inward diffusion of O at the Si-terminated MnP-type RhSi(011) surface, axes b < a < c, 1.3 O atoms/nm², from its most stable site on the surface to that up to 2.15 Å deep
functional: rev-vdW-DF2 + harmonic transition-state theory
remark: not checked against measurements
log₁₀ rate constant (s⁻¹) at 200 °C: -14.2
log₁₀ rate constant (s⁻¹) at 300 °C: -9.5
log₁₀ rate constant (s⁻¹) at 400 °C: -6.2

aqueous [Ni(OH)(H2O)5]⁺ ion, octahedral coordination, spin triplet
functional: B3LYP-D4/C-PCM with no outer waters
bond distance d(O–H) for the H with the most positive atomic charge: 0.971 Å
zero-point vibrational energy: 353.0 kJ/mol
Ni coordination number: 6

adsorbed acacH on Ru(10-15), Hacac: acetylacetone (enol)
functional: optB88-vdW//rev-vdW-DF2
remark: the same calculation in rev-vdW-DF2 missed its lab check on binding energies
harmonic free energy of adsorption at 10 Pa and 200 °C: -0.99 eV
harmonic free energy of adsorption at 10 Pa and 300 °C: -0.70 eV
harmonic free energy of adsorption at 10 Pa and 400 °C: -0.41 eV

gas-phase ion-pair process e⁻ + Mo(OAc)3 → Mo(OAc)2⁺ + OAc⁻ + e⁻
functional: B2GP-PLYP-D3(BJ)//ωB97X-D3(BJ)
remark: not checked against measurements
thermochemical onset at 0 K: 8.29 eV